Simulation summary

Task: estimate the band alignment (HSE06, as a correction to r2SCAN+rVV10) result for Ba2CdTeO6(101) surface (space group I4/m) (against: water).
Answer: limiting margin for splitting neutral water by HSE06 at the most stable face 0.15 eV

Task: estimate the band alignment (HSE06, as a correction to r2SCAN+rVV10) result for N2H8ThW6S20Br14(-111) surface (space group P-1).
Answer: limiting margin for splitting neutral water by HSE06 at the most stable face 0.57 eV